Calculated properties

We ran r2SCAN on MgTa2H4 in #12 and found that its total magnetic moment per atom is 0.00 μB/atom.
We ran r2SCAN on MnGaAlTe4 in #82 and found that its total magnetic moment per atom is 0.00 μB/atom.
We ran r²SCAN+rVV10 on Hf3Se2S4 in #12 and found that its total magnetic moment per atom is 0.00 μB/atom.
When Cs2FeAuF6 in I4/mmm is calculated with r²SCAN+U, the total magnetic moment per atom is 0.00 μB/atom.